Computed values

CuFHO (space group P21/c), substitutional Zn on the Cu site (Zn_Cu), sublattice concentration 1/8 by vdW-DF-C09 => net spin moment of the cell 1 μB, largest spin moment on one atom 0.579 μB
BS4SrY (space group P21/m), neutral antisite S on the B sublattice (S_B), 28 atoms per supercell by PBEsol => net spin moment of the cell 1 μB, largest spin moment on one atom 0.181 μB
rhombohedral perovskite GaLaO3, substitutional Pb on the Ga site (Pb_Ga), sublattice concentration 1/8 by vdW-DF-cx => net spin moment of the cell 0.977 μB, largest spin moment on one atom 0.245 μB
CoCl3 (cobalt chloride), neutral Cl vacancy (V_Cl) in a sheet, 32 atoms per supercell by PBEsol => net spin moment of the cell 3 μB, largest spin moment on one atom 1.209 μB